formula; space group; system; method; result; observed
AgSb; Cmcm; -; DFT (LDA); "ρ 8.947 g/cm^3; mean nearest-neighbor separation 2.803 Å; a-axis length 3.992 Å; unit-cell parameter b 10.44 Å; unit-cell edge length c 4.093 Å; average nearest-neighbor distance at the 5-coordinate Ag site 2.841 Å"; -
cubic Mn3Ga; Fm-3m; +3% uniaxial strain along [110]; DFT-PBEsol; "ρ 8.316 g/cm^3; mean nearest-neighbor separation 2.467 Å; minimum first-shell distance around Mn 2.466 Å; longest Mn bond length in the first coordination shell 2.493 Å; strain averaged over the two transverse directions -0.958 %"; unstrained Mn3Ga (tetragonal, I4/mmm): density = 7184 kg/m³ (300 K, from X-ray cell)